* Pb3Cd2S3Se2 [Imm2]: r2SCAN harmonic average of the effective mass of holes over crystal directions 1.717 m_e
* Pt6Pd2Ru [Immm]: PET-OMat-S (machine-learned potential) volume 15 Å3/atom
* SnGeC10 [P3m1]: PBEsol E_form 0.8 eV per atom
* GeSi3C3Sn [P3m1], uniaxial [0001] strain of -3%, laterally clamped: rMS-RPBEl (remark: doubtful) strain energy Es 13.99 meV atom⁻¹